DFT results

Within ωB97X-D3(BJ), the encounter complex for gas-phase conversion of TiHI₃ and BH₃ into TiH₂I₂ and BH₂I by ligand exchange (in the singlet electronic state) is found to have a H-B MBO (additional reactant–reactant bond) of 0.65 and a q_Hirshfeld (first reactant fragment) of 0.10 e.